Simulation summary

r²SCAN predicts that a (11-20)-oriented surface of PbKP in P63mc (6.2 Å film) has an electron affinity of 3.02 eV. r²SCAN gives In substituting for Ge (site 1 of 3) in Pt2Ni12Ge7 in P-6 (1 in 14) a substitution energy of 1.20 eV. PET-OMat-S (machine-learned potential) predicts that a (100)-oriented surface of VZr2Hf2N5 in C2/m (13.7 Å film) has a surface energy of 2.38 J/m². HSE06 predicts that a (110)-oriented surface of ordered Hf0.25Zr0.25Ti0.5N in P4mm (6.6 Å film) has a work function of 2.23 eV. r²SCAN gives a v_Pt[0] center (next to 6 Fe and 6 Ni) in Ni5Pt3Fe4 in Amm2 (24-atom cell) a density of states within about 0.4 eV of the Fermi level of 0.772 states/eV per atom, a spin polarisation near the Fermi level of -61.36 %, a net spin moment of the cell of 34.96 μB and a largest spin moment on one atom of 3.296 μB. r²SCAN gives a (100)-oriented surface of β-TaNO (14.7 Å film) a surface energy of 1.53 J/m². PET-OMAD-S+D3(BJ) (machine-learned potential) gives a (100)-oriented surface of Al2GaAsSb2 in I-4m2 (10.6 Å film) a surface energy of 0.87 J/m². PBEsol gives a Ca_K center in RuK2F2Cl4 in C2/m (1 in 8) a net spin moment of the cell of 7 μB and a largest spin moment on one atom of 1.159 μB. HSE06 gives the (100) surface of CaAg2Ga in Pnma (11.6 Å film) (remark: doubtful: it includes the strain energy of another functional's geometry) a surface energy of 0.89 J/m². HSE06 predicts that a (010)-oriented surface of MoZrSi in Pnma (3.5 Å film) has a work function of 3.76 eV. r²SCAN predicts that TaSiGe in P3112 has a bulk modulus of 179 GPa. r2SCAN+rVV10 gives a Pt_Ni center in NiRh5Ta2 in Pbam (1 in 4) a substitution energy of -0.71 eV. HSE06 gives a (10-10)-oriented surface of RhRu2 in P-3m1 (9.3 Å film) a density of states within about 0.2 eV of the Fermi level of 0.913 states/eV per atom. OFR2 predicts that a v_Zr[0] center (next to 2 Y and 10 Zr) in Zr11Y in P6/mmm (36-atom cell, Zr-rich) (remark: doubtful: it includes the strain energy of another functional's geometry) has a formation energy of 2.38 eV. HSE06 gives AgLi2PSe4 in I-42m an onset of strong absorption (10 per μm) of 3.027 eV, a reflectance at 589 nm of 18.23 %, a refractive index at 589 nm of 2.490, an extinction coefficient at 589 nm of 0.000, a refractive index at 193 nm of 2.131 and an extinction coefficient at 193 nm of 0.902. r2SCAN+D3(BJ)-ATM predicts that a Ru_Al[0] center (site 1 of 6) in Al6Cu2RuW in Amm2 (30-atom cell) has a density of states within about 0.4 eV of the Fermi level of 0.421 states/eV per atom. PBEsol gives a (111)-oriented surface of GaRh3 in Pm-3m (13.1 Å film) a surface energy of 1.79 J/m². r²SCAN gives a (100)-oriented surface of Al5Fe2Ti in I4/mmm (9.8 Å film) a mean distance to the nearest neighbour of 2.578 Å, a distance between the film's outermost nuclei of 7.883 Å and a shortest distance between two atoms of 2.433 Å. PBEsol predicts that a v_As[0] center (next to 1 As, 2 Co and 1 Fe) in CoFeAs4 in P2/m (24-atom cell) (remark: doubtful: the average over energy may be far from the value at the Fermi level itself, and can even change the other way) has a density of states within about 0.4 eV of the Fermi level of 0.444 states/eV per atom. r²SCAN gives the (001) surface of TaW5Mo6 in Immm (13.4 Å film) a surface energy of 3.28 J/m². GAM gives Ge substituting for Sb (next to 3 Ga and 1 In) in InGa3PSb3 in P1 (1 in 12) (remark: doubtful: it includes the strain energy of another functional's geometry) a substitution energy of 0.67 eV. r2SCAN+SOC predicts that a v_P[0] center in BaGeP2 in I-42d (32-atom cell, from the pure elements) (remark: doubtful: it includes the strain energy of another functional's geometry) has a formation energy of 1.41 eV. PBEsol gives Si substituting for C (site 2 of 2) in Zr5NbC6 in C2/m (1 in 18) a density of states within about 0.4 eV of the Fermi level of 0.235 states/eV per atom. PBEsol gives a neutral Ti vacancy in TiNi9Sb2 in P4/mmm (48-atom cell, from the pure elements) a formation energy of 3.46 eV.